Computed values

DFT (LDA) gives Sc₂Pt₆B (space group Fm3̄m) a density of states N(E) averaged over approximately EF ± 0.2 eV of 0.703 states/eV per atom.

DFT (PBEsol) gives Zr5NbC2As2 (space group Amm2) (remark: doubtful) a density of states N(E) averaged over approximately EF ± 0.2 eV of 0.362 states/eV per atom.

DFT (r2SCAN) predicts that V₂FeNi₅ (space group Cmmm) (cell parameters taken from V₂FePt₅) (remark: doubtful) has a density of states N(E) averaged over approximately EF ± 0.2 eV of 0.996 states/eV per atom, a DOS spin polarization near EF of -57.28 % and a largest atomic spin magnetic moment of 3.171 Bohr magnetons.

DFT (r2SCAN) predicts that La2V2Si3 (space group C2/m) has a density of states N(E) averaged over approximately EF ± 0.2 eV of 0.829 states/eV per atom.

hybrid DFT (HSE06) gives rock-salt InP (space group Fm-3m) (-1.5% biaxial strain in the (001) plane, other dimensions held) a density of states N(E) averaged over approximately EF ± 0.2 eV of 0.397 states/eV per atom, a Fermi velocity averaged over the Fermi surface of 8.335 10⁵ m/s, a strain energy Es of 6.192 meV per atom and an average in-plane normal stress (+ tensile, − compressive) of -3.295 GPa.

DFT (PBEsol) predicts that Ti3Cu2In3 (space group P-62m) (-0.8% biaxial strain in the (0001) plane) has a density of states N(E) averaged over approximately EF ± 0.2 eV of 0.902 states/eV per atom, a DOS spin polarization near EF of -13.68 %, a largest atomic spin magnetic moment of 0.094 Bohr magnetons, a strain energy Es of 1.155 meV per atom and an average in-plane normal stress (+ tensile, − compressive) of -1.330 GPa.

BEEF-vdW gives ordered ZrSi₁.₅Ge₀.₅ (space group Amm2) a density of states N(E) averaged over approximately EF ± 0.2 eV of 0.253 states/eV per atom.

DFT (PBEsol) gives UPt₂Sn (space group P6₃/mmc) a density of states N(E) averaged over approximately EF ± 0.2 eV of 1.584 states/eV per atom, a DOS spin polarization near EF of 43.67 % and a largest atomic spin magnetic moment of 1.167 Bohr magnetons.

hybrid DFT (HSE06) gives PtHg₅ (space group P6̄2m) a density of states N(E) averaged over approximately EF ± 0.2 eV of 0.257 states/eV per atom.

DFT (r2SCAN) predicts that TiNb2Mn3 (space group P4/mmm) has a density of states N(E) averaged over approximately EF ± 0.2 eV of 0.529 states/eV per atom, a DOS spin polarization near EF of -47.28 % and a largest atomic spin magnetic moment of 0.517 Bohr magnetons.

HSEsol gives hexagonal WC (space group P6̄m2) (under biaxial strain of +1.5% in the (112̄0) plane) a density of states N(E) averaged over approximately EF ± 0.2 eV of 0.085 states/eV per atom, a strain energy Es of 14.16 meV per atom and an average in-plane normal stress (+ tensile, − compressive) of 14.71 GPa.

optB88-vdW gives MnP-type MoAs (under biaxial strain of +2% in the (001) plane) a density of states N(E) averaged over approximately EF ± 0.2 eV of 0.631 states/eV per atom.

hybrid DFT (HSE06) gives Ba₂Pd₆SiAs (space group R3̄m) a density of states N(E) averaged over approximately EF ± 0.2 eV of 0.371 states/eV per atom, a Voigt–Reuss–Hill shear modulus of 24.15 GPa, a Young's modulus (Voigt–Reuss–Hill average) of 66.45 GPa, a second-order elastic constant C11 of 133.9 GPa, a second-order elastic constant C12 of 70.73 GPa and a second-order elastic constant C13 of 68.31 GPa.

DFT (r2SCAN) predicts that Pt₅Ag₃ (space group Amm2) (under biaxial strain of +1% in the (001) plane) has a density of states N(E) averaged over approximately EF ± 0.2 eV of 0.770 states/eV per atom, a strain energy Es of 2.990 meV per atom and an average in-plane normal stress (+ tensile, − compressive) of 2.978 GPa.

DFT (r2SCAN) gives Co2NiCu4 (space group P1) a density of states N(E) averaged over approximately EF ± 0.2 eV of 0.604 states/eV per atom, a DOS spin polarization near EF of -51.87 % and a largest atomic spin magnetic moment of 1.897 Bohr magnetons.

r2SCAN+rVV10 gives Cr₆InSi (space group Pm3̄) ((001) in-plane biaxial strain of +2%, no out-of-plane cell relaxation) a density of states N(E) averaged over approximately EF ± 0.2 eV of 0.691 states/eV per atom.

MS-PBEl gives La2Pd4GaAl3 (space group P-4m2) (-2.4% uniaxial strain along [001]) a density of states N(E) averaged over approximately EF ± 0.2 eV of 0.612 states/eV per atom and a σ (uniaxial, tension positive) of -1.334 GPa.

DFT (PBEsol) gives VCrIr₆ (space group P4/mmm) a density of states N(E) averaged over approximately EF ± 0.2 eV of 0.721 states/eV per atom, a DOS spin polarization near EF of 37.71 %, a largest atomic spin magnetic moment of 1.531 Bohr magnetons, an E_MCA (positive: easy axis, negative: easy plane) of -0.145 meV per atom, a magnetocrystalline anisotropy energy density (positive for an easy axis) of -1.705 MJ/m³ and an orbital magnetic moment of the most magnetic element of 0.024 Bohr magnetons.

DFT (r2SCAN) gives TcCuF₆ (space group R3̄) (under biaxial strain of +0.75% in the (0001) plane) (remark: doubtful: the average over energy may be far from the value at the Fermi level itself, and can even change the other way) a density of states N(E) averaged over approximately EF ± 0.2 eV of 1.504 states/eV per atom.

AM05 predicts that CuNi₃Au₃In₃ (space group P3m1) has a density of states N(E) averaged over approximately EF ± 0.2 eV of 0.471 states/eV per atom.

DFT (PBEsol) gives Hf₂IrSi₂ (space group C2/m) a density of states N(E) averaged over approximately EF ± 0.2 eV of 0.464 states/eV per atom.

rev-vdW-DF2 gives HfTiS₂Se₂ (space group P3̄m1) (under biaxial strain of +0.5% in the (0001) plane) a density of states N(E) averaged over approximately EF ± 0.2 eV of 0.267 states/eV per atom, a strain energy Es of 0.329 meV per atom and an average in-plane normal stress (+ tensile, − compressive) of 0.661 GPa.

SOGGA gives Ti₂Cu₃ (space group P4/nmm) a density of states N(E) averaged over approximately EF ± 0.2 eV of 0.484 states/eV per atom, a DOS spin polarization near EF of -5.54 % and a largest atomic spin magnetic moment of 0.242 Bohr magnetons.

HSE12s predicts that Co3Pd4Ni (space group Pmm2) (+1% uniaxial strain along [010]) has a density of states N(E) averaged over approximately EF ± 0.2 eV of 0.335 states/eV per atom, a DOS spin polarization near EF of -38.31 % and a largest atomic spin magnetic moment of 2.661 Bohr magnetons.